DFT results

crystal & symmetry & case & method & remark & volumetric mass density [g/cc] & relative volume difference from the pristine crystal with the same number of sites (uncertain by 0.5 percentage points or more) [%] \\
\hline
MoSi$_2$ (molybdenum silicide) & I4/mmm & random distribution of molybdenum vacancies, Mo-site fraction 37%, overall site fraction 12.2/100 & PBEsol & many defects may have changed form on relaxing & 5.06 & -3.5 \\